Calculations on WNiPd3 (space group Cm) with rVV10 (remark: doubtful: it includes the strain energy of another functional's geometry) yield an E_mix (ref. WPd4 and WNi4, both I4/m) of 38.14 meV atom⁻¹.